DFT results

[DFT (r2SCAN)] Lu4NiGa12 (Im-3m, #229): imaginary part of the dielectric constant due to interband transitions at 0.5 eV = 144, imaginary part of the dielectric constant due to interband transitions at 0.75 eV = 76, imaginary part of the dielectric constant due to interband transitions at 1 eV = 62, imaginary part of the dielectric constant due to interband transitions at 1.25 eV = 54, imaginary part of the dielectric constant due to interband transitions at 1.5 eV = 40, imaginary part of the dielectric constant due to interband transitions at 2 eV = 32
[r2SCAN+rVV10] Sr2BiS4 (Pbam, #55): imaginary part of the dielectric constant due to interband transitions at 3 eV = 1.2, imaginary part of the dielectric constant due to interband transitions at 5 eV = 8.9